* ZrSb₂H (No. 160): optB86b-vdW energy of formation -0.4 eV/atom
* CuAgZn₂ (No. 123): r²SCAN energy of formation -0.1 eV/atom